DFT-r2SCAN predicts that an O atom (bonded to 2 In and 2 Ga; 3.09 Å from the defect) at an O vacancy (charge 0; the missing O was bonded to 1 Ga and 3 Zn; nearest metals Ga at 1.5 Å, Zn at 1.5 Å, Zn at 2.6 Å, Zn at 2.7 Å and Ga at 3.6 Å) in InGaZnO4 (amorphous) (remark: such values missed their lab check; a learned potential made the glass; the sign means little, as η is near 1) has an electric quadrupole coupling constant C_Q of the O-17 nucleus of 1.92 MHz and a quadrupole asymmetry parameter η of 0.97.